Relaxed structures from a DFT study of these cases:
- a 2-atom Mn cluster on Si(111), with one CH3 on each top Si atom
- a 3-atom Mn cluster on Si(111), with one CH3 on each top Si atom
- a 4-atom Mn cluster on Si(111), with one CH3 on each top Si atom
- a 5-atom Mn cluster on Si(111), with one CH3 on each top Si atom
- a 6-atom Mn cluster on Si(111), with one CH3 on each top Si atom

They can include metastable forms and reference structures, such as a clean host or a free molecule. Learned potentials proposed many of the starting structures, and made any amorphous part.

A slab (C9H36Mn3Si54, net moment 15 μB), relaxed in r2SCAN+rVV10 with the first 27 atoms held:
102
Lattice="11.531 0 0 -5.7655 9.9861 0 0 0 29.4" pbc="T T F"
H 1.919 1.111 2
H 5.762 1.111 2
H 9.606 1.111 2
H -0.003 4.44 2
H 3.841 4.44 2
H 7.684 4.44 2
H -1.925 7.769 2
H 1.919 7.769 2
H 5.762 7.769 2
Si 1.919 1.111 3.496
Si 5.762 1.111 3.496
Si 9.606 1.111 3.496
Si -0.003 4.44 3.496
Si 3.841 4.44 3.496
Si 7.684 4.44 3.496
Si -1.925 7.769 3.496
Si 1.919 7.769 3.496
Si 5.762 7.769 3.496
Si 3.841 0.002 4.28
Si 7.684 0.002 4.28
Si 11.528 0.002 4.28
Si 1.919 3.33 4.28
Si 5.762 3.33 4.28
Si 9.606 3.33 4.28
Si -0.003 6.659 4.28
Si 3.841 6.659 4.28
Si 7.684 6.659 4.28
Si 3.838 0.003 6.632
Si 7.681 0.004 6.633
Si 11.525 0.003 6.632
Si 1.916 3.332 6.632
Si 5.76 3.333 6.632
Si 9.603 3.333 6.632
Si -0.007 6.662 6.631
Si 3.839 6.662 6.631
Si 7.682 6.662 6.631
Si -0.008 2.224 7.422
Si 3.836 2.224 7.422
Si 7.679 2.224 7.424
Si -1.931 5.553 7.423
Si 1.914 5.554 7.42
Si 5.759 5.553 7.423
Si -3.851 8.882 7.425
Si -0.008 8.882 7.425
Si 3.836 8.882 7.425
Si -0.009 2.226 9.773
Si 3.835 2.226 9.773
Si 7.679 2.228 9.777
Si -1.933 5.558 9.775
Si 1.914 5.56 9.77
Si 5.762 5.558 9.775
Si -3.851 8.884 9.778
Si -0.009 8.885 9.778
Si 3.836 8.884 9.777
Si 1.911 1.119 10.571
Si 5.755 1.119 10.572
Si 9.598 1.118 10.57
Si -0.01 4.449 10.559
Si 3.833 4.45 10.558
Si 7.677 4.446 10.577
Si -1.932 7.777 10.576
Si 1.911 7.777 10.574
Si 5.756 7.777 10.575
C 1.91 1.12 12.477
C 5.749 1.123 12.478
C 9.595 1.12 12.476
C -0.017 4.443 12.466
C 3.824 4.441 12.465
C 7.671 4.444 12.482
C -1.937 7.774 12.482
C 1.904 7.77 12.479
C 5.749 7.771 12.48
H 4.428 3.612 12.842
H -1.034 4.318 12.846
H 2.528 0.313 12.874
H 6.363 0.313 12.876
H 10.206 0.308 12.873
H 0.9 0.999 12.874
H 4.737 1 12.869
H 8.585 1.008 12.872
H 2.31 2.062 12.863
H 6.148 2.063 12.866
H 10 2.06 12.859
H 0.59 3.621 12.853
H 8.275 3.625 12.879
H 2.81 4.319 12.852
H 6.658 4.327 12.874
H 0.381 5.375 12.87
H 4.231 5.369 12.871
H 8.075 5.378 12.878
H -1.342 6.947 12.873
H 2.526 6.962 12.87
H 6.378 6.97 12.87
H 0.893 7.632 12.867
H 4.739 7.626 12.867
H -2.951 7.671 12.87
H -1.521 8.703 12.874
H 2.29 8.711 12.874
H 6.126 8.716 12.875
Mn 1.942 2.896 15.682
Mn 4.667 2.944 15.687
Mn -0.777 3.023 15.662

A slab (C9H36Mn3Si54, net moment 15 μB), relaxed in r2SCAN+rVV10 with the first 27 atoms held:
102
Lattice="11.531 0 0 -5.7655 9.9861 0 0 0 29.4" pbc="T T F"
H 1.919 1.111 2
H 5.762 1.111 2
H 9.606 1.111 2
H -0.003 4.44 2
H 3.841 4.44 2
H 7.684 4.44 2
H -1.925 7.769 2
H 1.919 7.769 2
H 5.762 7.769 2
Si 1.919 1.111 3.496
Si 5.762 1.111 3.496
Si 9.606 1.111 3.496
Si -0.003 4.44 3.496
Si 3.841 4.44 3.496
Si 7.684 4.44 3.496
Si -1.925 7.769 3.496
Si 1.919 7.769 3.496
Si 5.762 7.769 3.496
Si 3.841 0.002 4.28
Si 7.684 0.002 4.28
Si 11.528 0.002 4.28
Si 1.919 3.33 4.28
Si 5.762 3.33 4.28
Si 9.606 3.33 4.28
Si -0.003 6.659 4.28
Si 3.841 6.659 4.28
Si 7.684 6.659 4.28
Si 3.838 0.003 6.631
Si 7.682 0.004 6.632
Si 11.527 0.004 6.632
Si 1.917 3.331 6.631
Si 5.761 3.332 6.632
Si 9.604 3.332 6.632
Si -0.006 6.661 6.631
Si 3.839 6.661 6.632
Si 7.683 6.662 6.631
Si -0.007 2.224 7.424
Si 3.837 2.223 7.423
Si 7.68 2.224 7.426
Si -1.929 5.552 7.424
Si 1.914 5.552 7.419
Si 5.76 5.553 7.422
Si -3.85 8.881 7.425
Si -0.007 8.882 7.423
Si 3.838 8.882 7.421
Si -0.008 2.226 9.777
Si 3.837 2.224 9.775
Si 7.68 2.227 9.778
Si -1.93 5.555 9.777
Si 1.913 5.554 9.77
Si 5.762 5.557 9.774
Si -3.85 8.883 9.778
Si -0.008 8.886 9.775
Si 3.841 8.887 9.773
Si 1.912 1.118 10.571
Si 5.756 1.118 10.576
Si 9.599 1.118 10.575
Si -0.01 4.446 10.571
Si 3.836 4.448 10.559
Si 7.678 4.446 10.575
Si -1.93 7.774 10.573
Si 1.916 7.776 10.556
Si 5.757 7.775 10.574
C 1.909 1.122 12.477
C 5.749 1.114 12.482
C 9.595 1.112 12.479
C 3.827 4.446 12.466
C 7.67 4.444 12.48
C -0.015 4.45 12.476
C -1.935 7.774 12.48
C 1.907 7.765 12.462
C 5.749 7.772 12.48
H 2.809 4.326 12.847
H 0.888 7.637 12.837
H 2.527 0.316 12.876
H 6.364 0.302 12.875
H 10.229 0.314 12.869
H 0.899 1.002 12.873
H 4.738 0.985 12.875
H 8.587 0.962 12.87
H 2.305 2.067 12.859
H 6.144 2.052 12.878
H 9.969 2.059 12.873
H 0.605 3.646 12.877
H 4.433 3.625 12.856
H 8.283 3.63 12.871
H -1.025 4.324 12.871
H 6.658 4.317 12.868
H 0.372 5.397 12.863
H 4.225 5.38 12.867
H 8.066 5.381 12.875
H 2.511 6.944 12.854
H 6.349 6.949 12.872
H -1.327 6.956 12.873
H -2.946 7.658 12.873
H 4.735 7.664 12.869
H -1.531 8.711 12.871
H 2.303 8.698 12.868
H 6.161 8.703 12.873
Mn 1.483 5.421 15.627
Mn 2.942 3.12 15.672
Mn 0.2 7.819 15.667

A slab (C9H36Mn3Si54, net moment 15 μB), relaxed in r2SCAN+rVV10 with the first 27 atoms held:
102
Lattice="11.531 0 0 -5.7655 9.9861 0 0 0 29.4" pbc="T T F"
H 1.919 1.111 2
H 5.762 1.111 2
H 9.606 1.111 2
H -0.003 4.44 2
H 3.841 4.44 2
H 7.684 4.44 2
H -1.925 7.769 2
H 1.919 7.769 2
H 5.762 7.769 2
Si 1.919 1.111 3.496
Si 5.762 1.111 3.496
Si 9.606 1.111 3.496
Si -0.003 4.44 3.496
Si 3.841 4.44 3.496
Si 7.684 4.44 3.496
Si -1.925 7.769 3.496
Si 1.919 7.769 3.496
Si 5.762 7.769 3.496
Si 3.841 0.002 4.28
Si 7.684 0.002 4.28
Si 11.528 0.002 4.28
Si 1.919 3.33 4.28
Si 5.762 3.33 4.28
Si 9.606 3.33 4.28
Si -0.003 6.659 4.28
Si 3.841 6.659 4.28
Si 7.684 6.659 4.28
Si 3.839 0.002 6.631
Si 7.682 0.003 6.632
Si 11.526 0.003 6.631
Si 1.917 3.332 6.631
Si 5.761 3.332 6.631
Si 9.603 3.332 6.631
Si -0.005 6.661 6.631
Si 3.839 6.661 6.631
Si 7.683 6.661 6.63
Si -0.008 2.224 7.422
Si 3.837 2.223 7.422
Si 7.68 2.223 7.425
Si -1.929 5.553 7.424
Si 1.915 5.552 7.422
Si 5.76 5.553 7.421
Si -3.851 8.881 7.424
Si -0.007 8.881 7.426
Si 3.836 8.881 7.424
Si -0.009 2.225 9.773
Si 3.837 2.225 9.772
Si 7.68 2.225 9.776
Si -1.929 5.556 9.775
Si 1.915 5.555 9.772
Si 5.762 5.556 9.771
Si -3.85 8.882 9.775
Si -0.007 8.883 9.777
Si 3.836 8.883 9.776
Si 1.911 1.117 10.567
Si 5.756 1.117 10.574
Si 9.599 1.117 10.573
Si -0.009 4.445 10.568
Si 3.838 4.447 10.56
Si 7.678 4.446 10.573
Si -1.931 7.775 10.575
Si 1.913 7.773 10.574
Si 5.756 7.774 10.572
C 1.903 1.117 12.473
C 5.747 1.117 12.48
C 9.594 1.113 12.479
C -0.014 4.444 12.474
C 3.836 4.442 12.465
C 7.672 4.443 12.478
C -1.938 7.774 12.481
C 1.908 7.765 12.48
C 5.749 7.77 12.478
H 2.523 0.31 12.867
H 6.342 0.291 12.876
H 10.2 0.294 12.869
H 0.893 0.989 12.866
H 4.732 1.015 12.87
H 8.581 0.996 12.868
H 6.163 2.047 12.873
H 9.999 2.047 12.873
H 2.293 2.061 12.863
H 0.598 3.629 12.868
H 4.433 3.615 12.856
H 8.288 3.631 12.869
H -1.025 4.328 12.869
H 2.822 4.328 12.857
H 6.66 4.314 12.867
H 0.391 5.382 12.861
H 4.245 5.372 12.865
H 8.066 5.381 12.871
H 2.521 6.948 12.867
H -1.326 6.96 12.874
H 6.358 6.952 12.868
H 0.897 7.637 12.871
H 4.736 7.65 12.866
H -2.95 7.651 12.87
H -1.54 8.712 12.873
H 2.305 8.7 12.878
H 6.151 8.705 12.872
Mn 3.196 2.389 15.799
Mn 1.807 4.803 15.768
Mn 2.725 3.755 18.181

A slab (C9H36Mn3Si54, net moment 15 μB), relaxed in r2SCAN+rVV10 with the first 27 atoms held:
102
Lattice="11.531 0 0 -5.7655 9.9861 0 0 0 29.4" pbc="T T F"
H 1.919 1.111 2
H 5.762 1.111 2
H 9.606 1.111 2
H -0.003 4.44 2
H 3.841 4.44 2
H 7.684 4.44 2
H -1.925 7.769 2
H 1.919 7.769 2
H 5.762 7.769 2
Si 1.919 1.111 3.496
Si 5.762 1.111 3.496
Si 9.606 1.111 3.496
Si -0.003 4.44 3.496
Si 3.841 4.44 3.496
Si 7.684 4.44 3.496
Si -1.925 7.769 3.496
Si 1.919 7.769 3.496
Si 5.762 7.769 3.496
Si 3.841 0.002 4.28
Si 7.684 0.002 4.28
Si 11.528 0.002 4.28
Si 1.919 3.33 4.28
Si 5.762 3.33 4.28
Si 9.606 3.33 4.28
Si -0.003 6.659 4.28
Si 3.841 6.659 4.28
Si 7.684 6.659 4.28
Si 3.843 0.001 6.627
Si 7.683 0.001 6.627
Si 11.528 0.001 6.626
Si 1.92 3.331 6.627
Si 5.763 3.329 6.626
Si 9.605 3.33 6.627
Si -0.003 6.658 6.628
Si 3.841 6.657 6.627
Si 7.686 6.656 6.627
Si -0.002 2.221 7.405
Si 3.842 2.22 7.41
Si 7.684 2.219 7.411
Si -1.923 5.548 7.413
Si 1.919 5.549 7.414
Si 5.764 5.547 7.409
Si -3.844 8.876 7.404
Si -0.002 8.876 7.414
Si 3.84 8.877 7.405
Si -3.84 8.875 9.749
Si -0.003 2.225 9.751
Si 3.846 2.223 9.758
Si 7.682 2.221 9.76
Si -1.922 5.549 9.762
Si 1.92 5.549 9.763
Si 5.765 5.543 9.757
Si -0.001 8.877 9.763
Si 3.838 8.875 9.75
Si 1.92 1.11 10.525
Si 9.609 1.109 10.53
Si 5.765 7.767 10.523
Si 5.764 1.108 10.554
Si 0 4.438 10.555
Si 3.842 4.44 10.553
Si 7.688 4.439 10.552
Si -1.922 7.767 10.553
Si 1.922 7.767 10.555
C 1.916 1.103 12.437
C 9.623 1.105 12.442
C 5.766 7.776 12.436
C 5.76 1.111 12.46
C 0.003 4.433 12.46
C 3.845 4.444 12.458
C 7.688 4.436 12.457
C -1.928 7.765 12.458
C 1.927 7.777 12.46
H 1.323 0.264 12.815
H 9.03 0.278 12.839
H 2.931 1 12.828
H 10.647 0.998 12.814
H 1.49 2.028 12.833
H 5.346 2.043 12.85
H 9.217 2.037 12.839
H 7.074 3.622 12.848
H 3.444 5.382 12.849
H -2.529 6.942 12.849
H 5.177 6.945 12.832
H 6.784 7.691 12.825
H 1.514 8.709 12.849
H 5.332 8.707 12.814
H 5.159 0.289 12.853
H 6.771 1.004 12.856
H -0.595 3.611 12.858
H 3.234 3.631 12.856
H 1.017 4.324 12.851
H 4.856 4.324 12.851
H 8.698 4.311 12.851
H -0.406 5.364 12.855
H 7.291 5.372 12.853
H 1.327 6.956 12.858
H -0.916 7.654 12.853
H 2.939 7.672 12.858
H -2.34 8.694 12.858
Mn 1.501 0.693 15.593
Mn 10.261 0.788 15.623
Mn 5.792 8.324 15.574

A slab (C9H36Mn3Si54, net moment 15 μB), relaxed in r2SCAN+rVV10 with the first 27 atoms held:
102
Lattice="11.531 0 0 -5.7655 9.9861 0 0 0 29.4" pbc="T T F"
H 1.919 1.111 2
H 5.762 1.111 2
H 9.606 1.111 2
H -0.003 4.44 2
H 3.841 4.44 2
H 7.684 4.44 2
H -1.925 7.769 2
H 1.919 7.769 2
H 5.762 7.769 2
Si 1.919 1.111 3.496
Si 5.762 1.111 3.496
Si 9.606 1.111 3.496
Si -0.003 4.44 3.496
Si 3.841 4.44 3.496
Si 7.684 4.44 3.496
Si -1.925 7.769 3.496
Si 1.919 7.769 3.496
Si 5.762 7.769 3.496
Si 3.841 0.002 4.28
Si 7.684 0.002 4.28
Si 11.528 0.002 4.28
Si 1.919 3.33 4.28
Si 5.762 3.33 4.28
Si 9.606 3.33 4.28
Si -0.003 6.659 4.28
Si 3.841 6.659 4.28
Si 7.684 6.659 4.28
Si 3.842 0.003 6.628
Si 7.681 0.003 6.628
Si 11.527 0.003 6.629
Si 1.918 3.33 6.63
Si 5.761 3.328 6.628
Si 9.605 3.33 6.63
Si -0.004 6.659 6.63
Si 3.839 6.659 6.629
Si 7.684 6.658 6.629
Si -0.004 2.221 7.414
Si 3.84 2.221 7.415
Si 7.683 2.221 7.415
Si -1.926 5.549 7.414
Si 1.917 5.55 7.414
Si 5.761 5.547 7.407
Si -3.845 8.879 7.407
Si -0.004 8.878 7.415
Si 3.838 8.88 7.407
Si -0.004 2.223 9.765
Si 3.84 2.22 9.767
Si 7.682 2.222 9.767
Si -1.925 5.55 9.764
Si 1.917 5.55 9.765
Si 5.761 5.543 9.754
Si -3.841 8.882 9.754
Si -0.003 8.88 9.767
Si 3.833 8.883 9.755
Si 5.761 7.769 10.513
Si 1.916 1.112 10.554
Si 5.761 1.112 10.558
Si 9.605 1.113 10.553
Si -0.004 4.441 10.557
Si 3.838 4.441 10.553
Si 7.683 4.442 10.554
Si -1.925 7.769 10.553
Si 1.919 7.768 10.554
C 5.758 7.768 12.419
C 1.915 1.098 12.461
C 5.759 1.111 12.464
C 9.604 1.108 12.459
C -0.008 4.439 12.462
C 3.837 4.442 12.459
C 7.669 4.448 12.461
C -1.932 7.768 12.459
C 1.926 7.773 12.461
H 2.529 0.279 12.844
H 6.652 4.327 12.841
H 6.398 6.971 12.808
H 4.746 7.609 12.804
H -2.948 7.651 12.847
H 2.329 8.712 12.846
H 6.125 8.721 12.81
H 6.375 0.3 12.856
H 10.224 0.298 12.85
H 0.905 0.97 12.855
H 4.748 0.982 12.854
H 8.594 0.975 12.851
H 2.314 2.03 12.864
H 9.997 2.045 12.857
H 6.152 2.05 12.857
H 0.603 3.624 12.855
H 4.45 3.629 12.854
H 8.274 3.635 12.864
H -1.02 4.317 12.851
H 2.826 4.32 12.852
H 0.391 5.376 12.856
H 4.233 5.381 12.853
H 8.064 5.386 12.858
H -1.331 6.949 12.857
H 2.538 6.96 12.857
H 0.917 7.655 12.859
H -1.53 8.702 12.855
Mn 5.747 6.165 15.611
Mn -4.355 8.548 15.611
Mn 4.397 8.595 15.61

A slab (C9H36Mn3Si54, net moment 15 μB), relaxed in r2SCAN+rVV10 with the first 27 atoms held:
102
Lattice="11.531 0 0 -5.7655 9.9861 0 0 0 29.4" pbc="T T F"
H 1.919 1.111 2
H 5.762 1.111 2
H 9.606 1.111 2
H -0.003 4.44 2
H 3.841 4.44 2
H 7.684 4.44 2
H -1.925 7.769 2
H 1.919 7.769 2
H 5.762 7.769 2
Si 1.919 1.111 3.496
Si 5.762 1.111 3.496
Si 9.606 1.111 3.496
Si -0.003 4.44 3.496
Si 3.841 4.44 3.496
Si 7.684 4.44 3.496
Si -1.925 7.769 3.496
Si 1.919 7.769 3.496
Si 5.762 7.769 3.496
Si 3.841 0.002 4.28
Si 7.684 0.002 4.28
Si 11.528 0.002 4.28
Si 1.919 3.33 4.28
Si 5.762 3.33 4.28
Si 9.606 3.33 4.28
Si -0.003 6.659 4.28
Si 3.841 6.659 4.28
Si 7.684 6.659 4.28
Si 3.84 0.001 6.629
Si 7.683 0.002 6.629
Si 11.527 0.001 6.629
Si 1.918 3.33 6.629
Si 5.762 3.33 6.629
Si 9.605 3.331 6.629
Si -0.004 6.66 6.629
Si 3.84 6.66 6.629
Si 7.684 6.66 6.628
Si -0.005 2.221 7.41
Si 3.84 2.22 7.411
Si 7.683 2.221 7.413
Si -1.926 5.55 7.412
Si 1.918 5.55 7.411
Si 5.763 5.55 7.41
Si -3.847 8.878 7.412
Si -0.004 8.878 7.414
Si 3.84 8.878 7.413
Si -0.006 2.22 9.76
Si 3.84 2.221 9.76
Si 7.683 2.221 9.764
Si -1.926 5.551 9.763
Si 1.918 5.551 9.76
Si 5.765 5.552 9.759
Si -3.847 8.878 9.762
Si -0.004 8.879 9.765
Si 3.839 8.879 9.764
Si 1.916 1.112 10.545
Si -0.005 4.439 10.546
Si 3.843 4.442 10.541
Si 5.761 1.112 10.554
Si 9.604 1.111 10.553
Si 7.684 4.441 10.552
Si -1.926 7.77 10.554
Si 1.918 7.768 10.553
Si 5.761 7.769 10.552
C 3.846 4.439 12.447
C 1.911 1.115 12.451
C 5.756 1.115 12.461
C 9.603 1.11 12.459
C -0.004 4.442 12.453
C 7.682 4.44 12.458
C -1.929 7.772 12.461
C 1.917 7.762 12.46
C 5.759 7.766 12.458
H 2.531 0.308 12.847
H 10.208 0.29 12.85
H 0.9 0.988 12.844
H 4.74 1.013 12.85
H 8.59 0.995 12.848
H 2.301 2.059 12.84
H 0.609 3.629 12.848
H 4.446 3.615 12.837
H 8.295 3.627 12.849
H -1.014 4.325 12.849
H 2.833 4.323 12.84
H 6.67 4.314 12.847
H 0.4 5.381 12.838
H 4.255 5.37 12.845
H 2.527 6.944 12.848
H 6.366 6.948 12.849
H 4.746 7.648 12.846
H -2.942 7.651 12.849
H 6.35 0.289 12.857
H 6.171 2.045 12.852
H 10.01 2.044 12.852
H 8.078 5.378 12.85
H -1.319 6.957 12.855
H 0.905 7.637 12.85
H -1.53 8.709 12.852
H 2.316 8.696 12.857
H 6.162 8.701 12.851
Mn 1.765 4.79 15.738
Mn 3.147 2.377 15.759
Mn 2.745 3.77 18.135

A slab (C9H36Mn3Si54, net moment 13 μB), relaxed in r2SCAN+rVV10 with the first 27 atoms held:
102
Lattice="11.531 0 0 -5.7655 9.9861 0 0 0 29.4" pbc="T T F"
H 1.919 1.111 2
H 5.762 1.111 2
H 9.606 1.111 2
H -0.003 4.44 2
H 3.841 4.44 2
H 7.684 4.44 2
H -1.925 7.769 2
H 1.919 7.769 2
H 5.762 7.769 2
Si 1.919 1.111 3.496
Si 5.762 1.111 3.496
Si 9.606 1.111 3.496
Si -0.003 4.44 3.496
Si 3.841 4.44 3.496
Si 7.684 4.44 3.496
Si -1.925 7.769 3.496
Si 1.919 7.769 3.496
Si 5.762 7.769 3.496
Si 3.841 0.002 4.28
Si 7.684 0.002 4.28
Si 11.528 0.002 4.28
Si 1.919 3.33 4.28
Si 5.762 3.33 4.28
Si 9.606 3.33 4.28
Si -0.003 6.659 4.28
Si 3.841 6.659 4.28
Si 7.684 6.659 4.28
Si 3.84 0.003 6.629
Si 11.524 0.002 6.627
Si 1.913 3.328 6.623
Si 5.76 3.329 6.627
Si 9.604 3.331 6.63
Si -0.003 6.661 6.631
Si 3.839 6.658 6.627
Si 7.685 6.659 6.629
Si 1.916 9.985 6.633
Si -0.007 2.22 7.413
Si 3.834 2.224 7.407
Si 7.682 2.22 7.411
Si 1.918 5.544 7.402
Si 5.762 5.548 7.406
Si -1.924 5.551 7.415
Si -3.847 8.881 7.404
Si -0.008 8.879 7.428
Si 3.84 8.877 7.41
Si 1.916 5.559 9.743
Si -0.004 2.22 9.764
Si 3.838 2.232 9.754
Si 7.688 2.223 9.76
Si -1.916 5.543 9.768
Si 5.768 5.549 9.753
Si -3.818 8.893 9.751
Si 0.047 8.887 9.789
Si 3.864 8.879 9.758
Si 3.834 4.455 10.543
Si 5.792 7.773 10.52
Si 1.923 1.121 10.552
Si 5.759 1.135 10.556
Si 9.605 1.109 10.552
Si 0.009 4.44 10.553
Si 7.686 4.441 10.553
Si -1.911 7.762 10.553
Si 1.971 7.755 10.589
Mn 0.197 7.989 12.312
C 5.714 7.75 12.424
C 1.889 1.115 12.457
C 9.553 1.105 12.455
C 5.691 1.216 12.456
C 0.013 4.441 12.456
C 7.668 4.431 12.46
C 3.803 4.479 12.452
C -2.107 7.763 12.48
H -2.781 8.584 12.736
H 1.238 0.323 12.831
H 8.824 0.364 12.811
H 1.508 2.063 12.84
H 9.233 2.074 12.841
H 5.302 2.183 12.78
H 7.077 3.595 12.839
H 1.015 4.247 12.842
H 3.274 5.371 12.816
H -2.583 6.826 12.772
H 5.022 6.97 12.759
H 5.373 8.709 12.822
H 5.029 0.45 12.874
H 10.525 0.873 12.893
H 2.883 0.958 12.878
H 6.673 1.064 12.906
H 3.274 3.612 12.85
H -0.659 3.677 12.852
H 8.678 4.336 12.863
H 4.808 4.488 12.878
H -0.292 5.41 12.867
H 7.235 5.351 12.855
H 6.68 7.53 12.882
Mn 2.653 7.839 13.025
H -1.307 7.89 13.326
Mn 0.788 8.134 14.818
H 4.239 7.697 14.962
C 3.177 7.96 15.082
H 3.179 8.954 15.549
H 2.813 7.252 15.841

A slab (C9H36Mn3Si54, net moment 11 μB), relaxed in r2SCAN+rVV10 with the first 27 atoms held:
102
Lattice="11.531 0 0 -5.7655 9.9861 0 0 0 29.4" pbc="T T F"
H 1.919 1.111 2
H 5.762 1.111 2
H 9.606 1.111 2
H -0.003 4.44 2
H 3.841 4.44 2
H 7.684 4.44 2
H -1.925 7.769 2
H 1.919 7.769 2
H 5.762 7.769 2
Si 1.919 1.111 3.496
Si 5.762 1.111 3.496
Si 9.606 1.111 3.496
Si -0.003 4.44 3.496
Si 3.841 4.44 3.496
Si 7.684 4.44 3.496
Si -1.925 7.769 3.496
Si 1.919 7.769 3.496
Si 5.762 7.769 3.496
Si 3.841 0.002 4.28
Si 7.684 0.002 4.28
Si 11.528 0.002 4.28
Si 1.919 3.33 4.28
Si 5.762 3.33 4.28
Si 9.606 3.33 4.28
Si -0.003 6.659 4.28
Si 3.841 6.659 4.28
Si 7.684 6.659 4.28
Si -0.003 0.004 6.626
Si 3.833 0.005 6.625
Si -1.915 3.325 6.633
Si 1.917 3.327 6.626
Si 5.764 3.327 6.635
Si -3.845 6.659 6.634
Si -0.001 6.674 6.626
Si 3.842 6.657 6.63
Si 1.906 9.979 6.626
Si 0.004 2.216 7.414
Si 3.844 2.226 7.426
Si 7.685 2.216 7.41
Si 1.921 5.544 7.401
Si 5.768 5.545 7.428
Si -1.921 5.552 7.408
Si -3.852 8.873 7.425
Si 3.845 8.877 7.399
Si -0.033 8.895 7.453
Mn 0.048 7.266 9.375
Mn 1.417 9.638 9.375
Mn -1.305 9.629 9.489
Si 1.94 5.554 9.744
Si 3.847 8.857 9.741
Si 0.015 2.21 9.759
Si 3.852 2.232 9.785
Si 7.723 2.233 9.762
Si -1.917 5.51 9.76
Si 5.775 5.542 9.785
Si -3.853 8.862 9.784
Si 9.631 1.087 10.546
Si 0.028 4.429 10.546
Si 1.931 1.104 10.56
Si 7.704 4.429 10.575
Si 3.843 4.459 10.581
Si 5.744 7.755 10.581
Si 5.808 1.239 10.777
Si -2.016 7.666 10.776
Si 2.152 7.633 10.888
Si 0.129 8.799 11.36
C 9.595 0.991 12.44
C 0.073 4.507 12.441
C 1.937 1.105 12.458
C 7.877 4.343 12.472
C 3.75 4.595 12.476
C 5.561 7.755 12.474
C 5.744 1.858 12.573
H 5.71 2.942 12.604
H -3.555 6.919 12.599
C -2.608 7.447 12.57
H 3.132 5.462 12.725
H 4.498 7.858 12.711
H 10.455 0.433 12.81
H 8.696 0.461 12.763
H 2.868 0.682 12.837
H 1.835 2.119 12.848
H 7.911 3.307 12.799
H 1.039 4.17 12.817
H -2.733 4.829 12.786
H -0.064 5.539 12.771
H 1.11 0.516 12.854
H 9.607 1.978 12.902
H 3.321 3.702 12.93
H -0.703 3.887 12.891
H 4.733 4.754 12.919
H 5.905 6.819 12.913
H 6.114 8.566 12.946
H 7.051 4.828 12.993
H -2.759 8.43 13.019
H 4.846 1.48 13.063
H 6.608 1.523 13.149
H -1.89 6.902 13.183
C 0.141 8.789 13.268
H 0.184 7.756 13.617
H 1.045 9.285 13.623
H -0.725 9.275 13.718

A slab (C9H36Mn3Si54, net moment 15 μB), relaxed in PBEsol with the first 27 atoms held:
102
Lattice="11.531 0 0 -5.7655 9.9861 0 0 0 29.4" pbc="T T F"
H 1.919 1.111 2
H 5.762 1.111 2
H 9.606 1.111 2
H -0.003 4.44 2
H 3.841 4.44 2
H 7.684 4.44 2
H -1.925 7.769 2
H 1.919 7.769 2
H 5.762 7.769 2
Si 1.919 1.111 3.496
Si 5.762 1.111 3.496
Si 9.606 1.111 3.496
Si -0.003 4.44 3.496
Si 3.841 4.44 3.496
Si 7.684 4.44 3.496
Si -1.925 7.769 3.496
Si 1.919 7.769 3.496
Si 5.762 7.769 3.496
Si 3.841 0.002 4.28
Si 7.684 0.002 4.28
Si 11.528 0.002 4.28
Si 1.919 3.33 4.28
Si 5.762 3.33 4.28
Si 9.606 3.33 4.28
Si -0.003 6.659 4.28
Si 3.841 6.659 4.28
Si 7.684 6.659 4.28
Si 3.842 0.002 6.625
Si 7.683 0.003 6.625
Si 11.528 0.002 6.625
Si 1.919 3.332 6.625
Si 5.762 3.33 6.624
Si 9.605 3.33 6.625
Si -0.003 6.659 6.626
Si 3.84 6.658 6.625
Si 7.685 6.657 6.625
Si -0.003 2.221 7.403
Si 3.84 2.221 7.406
Si 7.683 2.221 7.408
Si -1.925 5.548 7.408
Si 5.762 5.548 7.405
Si 1.918 5.55 7.408
Si -3.846 8.877 7.401
Si -0.003 8.878 7.406
Si 3.839 8.878 7.402
Si -0.004 2.225 9.749
Si -3.84 8.876 9.746
Si 3.835 8.878 9.747
Si 3.843 2.224 9.753
Si 7.679 2.225 9.756
Si -1.925 5.548 9.755
Si 5.762 5.543 9.752
Si 1.918 5.55 9.756
Si -0.001 8.878 9.754
Si 1.918 1.111 10.524
Si 5.761 1.109 10.545
Si 9.605 1.112 10.528
Si -0.003 4.441 10.548
Si 3.838 4.441 10.548
Si -1.922 7.768 10.543
Si 1.918 7.768 10.548
Si 5.763 7.769 10.517
Si 7.685 4.443 10.552
C 1.909 1.096 12.44
C 5.749 1.109 12.45
C 9.612 1.102 12.443
C -1.921 7.756 12.448
C 5.763 7.77 12.434
C 0.004 4.438 12.453
C 3.84 4.446 12.454
C 7.684 4.438 12.457
C 1.915 7.776 12.454
H 1.302 0.248 12.807
H 5.127 0.288 12.84
H 9.001 0.268 12.83
H 2.931 0.983 12.837
H 6.767 0.98 12.849
H 10.644 0.986 12.823
H 1.481 2.031 12.839
H 9.206 2.044 12.846
H 5.348 2.057 12.842
H 7.058 3.621 12.848
H 1.028 4.315 12.841
H 4.859 4.313 12.848
H 8.703 4.301 12.85
H -0.396 5.384 12.848
H 3.446 5.397 12.845
H -2.524 6.918 12.831
H 5.154 6.937 12.824
H 1.303 6.95 12.848
H -0.899 7.642 12.841
H 6.791 7.665 12.822
H 1.501 8.72 12.842
H 5.338 8.718 12.814
H -0.61 3.616 12.855
H 3.214 3.632 12.853
H 7.292 5.386 12.862
H 2.934 7.664 12.86
H -2.338 8.69 12.86
Mn 5.77 8.238 15.408
Mn 1.343 0.604 15.471
Mn 10.181 0.583 15.482
